Computed values

- HgLi2GeS2Te2 (C2): DFT-PBEsol density 5.054 g/cm³, mean distance to the nearest neighbour 2.411 Å, lattice constant b 5.878 Å, lattice constant c 5.802 Å, β of the conventional cell 114.8 °
- AgCa2LiCl6 (R3): r²SCAN+D4 (remark: doubtful) hole mass (harmonic mean over directions) 3.954 m_e